When H in an interstitial position (Hᵢ) in pentatitanium trisilicide [P6₃/mcm] (in equilibrium with H₂ at 1 bar, compound phases excluded) is calculated with r2SCAN+rVV10 on rescaled r2SCAN geometries (remark: not checked against measurements; beyond the dilute limit, so only a formal value), the base-10 logarithm of the solid solubility of hydrogen at 100 °C in atoms per matrix atom is 5.5, the base-10 logarithm of the solid solubility of hydrogen at 400 °C in atoms per matrix atom is 1.2 and the base-10 logarithm of the solid solubility of hydrogen at 800 °C in atoms per matrix atom is -0.7.